formula	method	remark	result
one Ga atom on free-standing graphene with a 21.8° tilt boundary of pentagons and heptagons	r2SCAN+rVV10	not checked against measurements	trans-sheet penetration energy barrier measured from the as-landed position 7.21 eV
single Pd adatom on a free-standing pristine InSe monolayer	HSE06+rVV10 on r2SCAN+rVV10 geometries	not checked against measurements; a trap on the path costs more to leave	trans-sheet penetration energy barrier measured from the as-landed position 0.29 eV
one H atom on unsupported defective graphene (single C vacancy)	r2SCAN+rVV10	r2SCAN+rVV10 missed the one such barrier measured; only between two bound sites, not for getting free; leaving the opening costs more	energy barrier from its landing spot through the sheet to the opposite side 0.53 eV
K single atom on defective free-standing 1H-WSe2 monolayer with a four-atom vacancy (1 W + 3 neighbouring Se) cut from the upper side	RPBE on r2SCAN+rVV10 geometries	not checked against measurements	permeation barrier through the sheet from the upper side, relative to the adsorption site where the atom lands 2.48 eV; activation energy for passing through the sheet from below, starting from the landing site 2.44 eV
isolated K atom on a suspended pristine 1H-MoTe2 monolayer	RPBE on r2SCAN+rVV10 geometries	not checked against measurements	trans-sheet penetration energy barrier measured from the as-landed position 5.59 eV
single Au adatom on suspended graphene with a tetravacancy made by removing one C atom and its three neighbours, each of its 6 edge atoms terminated by one H	rev-vdW-DF2 on r2SCAN+rVV10 geometries	not checked against measurements; the highest hop lies on one face, not in the crossing	trans-sheet penetration energy barrier measured from the as-landed position 1.28 eV
Ni/1T-SnS2 monolayer with one upper-face S monovacancy (one Ni atom, no substrate)	rev-vdW-DF2 on r2SCAN+rVV10 geometries	not checked against measurements	permeation barrier through the sheet from the upper side, relative to the adsorption site where the atom lands 1.34 eV; activation energy for passing through the sheet from below, starting from the landing site 2.12 eV; permeation barrier across the sheet, referenced to the lowest-energy site 2.11 eV
one Au atom on free-standing monolayer 1H-WS2 with one S vacancy in the upper face	r2SCAN+rVV10	not checked against measurements	permeation barrier through the sheet from the upper side, relative to the adsorption site where the atom lands 6.64 eV; activation energy for passing through the sheet from below, starting from the landing site 4.66 eV